Simulation summary

formula & system & functional & ionization energy [eV] \\
\hline
GaS & sheet, -0.75% uniaxial strain in its plane, at right angles to a shortest lattice vector & HSE06@PBE & 6.82 \\